Calculated properties

r2SCAN meta-GGA run on ThTeO5 (C2/c, no. 15) finished: energy offset between the first and second valence bands = 0.15 eV
r²SCAN+rVV10 run on Ag8Se6S (Pm-3) finished: energy offset between the first and second valence bands = 0.12 eV
r2SCAN meta-GGA run on YVO2(SeO3)2 (Aem2, no. 39) finished: energy offset between the first and second valence bands = 0.48 eV
r²SCAN+rVV10 run on Zn2AsAt (I-42d) finished: energy offset between the first and second valence bands = 0.00 eV
r²SCAN+rVV10 run on CH4N6 (P2_1/c, no. 14) finished: energy offset between the first and second valence bands = 0.00 eV
r²SCAN+rVV10 run on C20H44Li2N4 (P-1, no. 2) finished: energy offset between the first and second valence bands = 0.10 eV
r²SCAN+rVV10 run on Rb6H4S (Cmcm) finished: energy offset between the first and second valence bands = 0.00 eV
r2SCAN meta-GGA run on NaSr2MnH6 (Fm-3m, no. 225) finished: energy offset between the first and second valence bands = 0.00 eV
r²SCAN+rVV10 run on C16H16N2O5Zn (P-1, no. 2) finished: energy offset between the first and second valence bands = 0.00 eV
r2SCAN meta-GGA run on Rb2Al2Si3O10 (Fdd2, no. 43) finished: energy offset between the first and second valence bands = 0.00 eV
r²SCAN+rVV10 run on ClO2F (Cc) finished: energy offset between the first and second valence bands = 0.40 eV
r2SCAN meta-GGA run on ZrOSe (P4/nmm, no. 129) finished: energy offset between the first and second valence bands = 0.00 eV
r²SCAN+rVV10 run on C12H14O2S (P-1) finished: energy offset between the first and second valence bands = 0.04 eV
r²SCAN+rVV10 run on C2H11N2O4P (P2_1/c, no. 14) finished: energy offset between the first and second valence bands = 0.00 eV
r²SCAN+rVV10 run on HgSn2Br6 (C2/m) finished: energy offset between the first and second valence bands = 0.06 eV
r²SCAN+rVV10 run on Fr2Na3Cl5 (Immm, no. 71) finished: energy offset between the first and second valence bands = 0.01 eV